Computed values

## Sn₂HgBi₂ (space group #2), (100) face, 8.8 Å film
SCAN+rVV10 results
remark: doubtful: it includes the strain energy of another functional's geometry
specific surface energy: 0.55 J/m²

## ScPtAgZn (space group #216), (110) face, 9.0 Å film
DFT-HSE06 results
remark: doubtful: it includes the strain energy of another functional's geometry
specific surface energy: 1.02 J/m²

## RhPt₂Sn₄ (space group #166), (101̄1) face, 7.2 Å film
r²SCAN+SOC results
remark: doubtful: it includes the strain energy of another functional's geometry
specific surface energy: 0.88 J/m²

## Ba2PI (space group R-3m), (11-20) surface, 11.7 Å film
MACE-MPA-0 (machine-learned potential) results
specific surface energy: 0.50 J/m²

## In5P3As2 (space group R-3m), (11-20) surface, 3.9 Å film
r²SCAN+D4 results
remark: doubtful: it includes the strain energy of another functional's geometry
specific surface energy: 0.62 J/m²

## W₅As₄ (space group #87), (110) face, 20.3 Å film
PET-MAD-S 1.6 (machine-learned potential) results
specific surface energy: 1.13 J/m²

## Cd₂ZnS₃ (space group #31), (100) face, 8.0 Å film
DFT-PBEsol results
specific surface energy: 0.42 J/m²

## NaAg₂AsO₄ (space group #121), (100) face, 12.3 Å film
DFT-r2SCAN results
specific surface energy: 0.73 J/m²

## Y₅Sc₄In₄ (space group #87), (101) face, 4.4 Å film
vdW-DF3-opt1 results
remark: doubtful: it includes the strain energy of another functional's geometry
specific surface energy: 1.33 J/m²

## BaCaZnP₂ (space group #36), (100) face, 6.3 Å film
PET-OMat-S (machine-learned potential) results
specific surface energy: 0.78 J/m²

## Ag₂Al₃ (space group #166), (0001) face, 10.8 Å film
DFT (LDA) results
remark: doubtful: it includes the strain energy of another functional's geometry
specific surface energy: 1.29 J/m²

## ZrRuAl (space group Cmcm), (100) surface, 4.1 Å film
DFT-r2SCAN results
specific surface energy: 2.09 J/m²